Calculated properties

NbMo (Pm-3m, #221), -1% uniaxial strain along [110]; PET-OMAD-S (machine-learned potential); strain energy per atom 0.725 meV atom⁻¹; uniaxial stress (+ tensile, − compressive) -1.386 GPa
ordered KFeAl0.5Ga0.5H6 (C2, #5), +3% biaxial strain in the (001) plane, other dimensions held; PET-OMAD-S+D3(BJ) (machine-learned potential); strain energy per atom 5.561 meV atom⁻¹; half-trace of the in-plane stress tensor (compression negative) 2.827 GPa
AsTe (Fm-3m, #225), +2.4% shear strain between [001] and [110]; HSE (remark: doubtful: the k-mesh, or the interpolation on it, may be too coarse); strain energy per atom 0.297 meV atom⁻¹; shear stress 0.286 GPa
copper germanium selenide (Cmc2_1, #36), -1.5% biaxial strain in the (010) plane, other dimensions held; r²SCAN; strain energy per atom 5.391 meV atom⁻¹; half-trace of the in-plane stress tensor (compression negative) -2.571 GPa
LiAcFeH6 (P3m1, #156), -1.5% uniaxial strain along [0001]; GGA-PBEsol; strain energy per atom 0.674 meV atom⁻¹; uniaxial stress (+ tensile, − compressive) -1.343 GPa
ordered CdSnP0.5Sb1.5 (C2, #5), +1.2% biaxial strain in the (001) plane; GGA-PBEsol; strain energy per atom 1.869 meV atom⁻¹; half-trace of the in-plane stress tensor (compression negative) 0.811 GPa
magnesium fluorotitanate (P-31c, #163), -1.5% uniaxial strain along [0001]; GGA-PBEsol; strain energy per atom 0.847 meV atom⁻¹; uniaxial stress (+ tensile, − compressive) -1.402 GPa
MnFe3 (R-3m, #166), +2.4% uniaxial strain along [0001], other dimensions held; MEAM (force field); strain energy per atom 6.371 meV atom⁻¹; uniaxial stress (+ tensile, − compressive) 6.917 GPa
In2Al4N3As3 (P3m1), +4.5% shear strain between [0001] and [1-100]; PET-OMat-S (machine-learned potential); strain energy per atom 3.093 meV atom⁻¹; shear stress 1.238 GPa
ordered In0.5Al0.5As (P3m1, #156), -3% biaxial strain in the (11-20) plane, other dimensions held; GGA-PBEsol; strain energy per atom 22.95 meV atom⁻¹; half-trace of the in-plane stress tensor (compression negative) -5.064 GPa
Rb2GeClBr5 (I4mm, #107), +2.4% biaxial strain in the (001) plane; GGA-PBEsol; strain energy per atom 1.714 meV atom⁻¹; half-trace of the in-plane stress tensor (compression negative) 0.367 GPa
ordered Mg0.5Zn0.5O (P3m1, #156), -1.5% uniaxial strain along [11-20]; r²SCAN; strain energy per atom 1.085 meV atom⁻¹; uniaxial stress (+ tensile, − compressive) -1.893 GPa
CrPd3 (I4/mmm, #139), -1.6% biaxial strain in the (001) plane; SevenNet-l3i5 (machine-learned potential); strain energy per atom 4.166 meV atom⁻¹; half-trace of the in-plane stress tensor (compression negative) -2.946 GPa
Ga2AlAs3 (I-4m2, #119), +2.4% biaxial strain in the (001) plane, other dimensions held; PET-OMat-S (machine-learned potential); strain energy per atom 11.73 meV atom⁻¹; half-trace of the in-plane stress tensor (compression negative) 3.099 GPa
As2Se3 (C2/m), +2% uniaxial strain along [010]; r2SCAN+D3(BJ); strain energy per atom 2.657 meV atom⁻¹; uniaxial stress (+ tensile, − compressive) 1.770 GPa
AgPtAu6 (I4/mmm), +2.25% biaxial strain in the (110) plane, other dimensions held; EAM (force field); strain energy per atom 17.16 meV atom⁻¹; half-trace of the in-plane stress tensor (compression negative) 6.838 GPa
WIrNi4 (F-43m), -0.5% biaxial strain in the (001) plane; MACE-MPA-0 (machine-learned potential); strain energy per atom 1.004 meV atom⁻¹; half-trace of the in-plane stress tensor (compression negative) -2.699 GPa
ordered Sr0.5Ca0.5PdAl2Si (C2, #5), +2.4% biaxial strain in the (100) plane; PET-OMat-S (machine-learned potential); strain energy per atom 9.713 meV atom⁻¹; half-trace of the in-plane stress tensor (compression negative) 3.280 GPa
MgTiAg4 (Cmmm, #65), +0.75% uniaxial strain along [100]; MACE-MPA-0 (machine-learned potential); strain energy per atom 0.448 meV atom⁻¹; uniaxial stress (+ tensile, − compressive) 1.067 GPa
SnPt3Se8 (C2/m, #12), +3.38% shear strain between [010] and [100]; r2SCAN+D3(BJ); strain energy per atom 1.042 meV atom⁻¹; shear stress 0.432 GPa
C2H6N10O2 (P-1), +2% biaxial strain in the (001) plane; r2SCAN+D3(BJ); strain energy per atom 1.222 meV atom⁻¹; half-trace of the in-plane stress tensor (compression negative) 1.039 GPa
Sr2Zn3Ga4Pb (P-4m2, #115), +1.6% uniaxial strain along [110], other dimensions held; PET-MAD-S 1.6 (machine-learned potential); strain energy per atom 1.341 meV atom⁻¹; uniaxial stress (+ tensile, − compressive) 1.224 GPa
Ti5Al (Cmmm, #65), +1.6% biaxial strain in the (001) plane; GGA-PBEsol; strain energy per atom 3.220 meV atom⁻¹; half-trace of the in-plane stress tensor (compression negative) 2.016 GPa
Na2ScInCl6 (R3, #146), +2.25% uniaxial strain along [1-100]; GGA-PBEsol; strain energy per atom 0.581 meV atom⁻¹; uniaxial stress (+ tensile, − compressive) 0.363 GPa